formula & space group & theory & remark & alloy formation enthalpy from the Imm2 parent compounds Tl3AgH4 and K3AgH4 [meV atom⁻¹] \\
\hline
AgTl2KH4 & Imm2 & HSE06 & doubtful: the cell and its end members may not have kept one structure & -16.64 \\